DFT results

TiLa6Ge2S14 (space group No. 143) by hybrid DFT (HSE06) -> calculated band gap Eg 1.4 eV
Cu2SrF8 (space group No. 12) by hybrid DFT (HSE06) -> calculated band gap Eg 3.5 eV